compound, space group, case, functional, volume [Å³ per atom]
AuGe4GaSb4, P2, at 3 GPa, optPBE-vdW, 23.2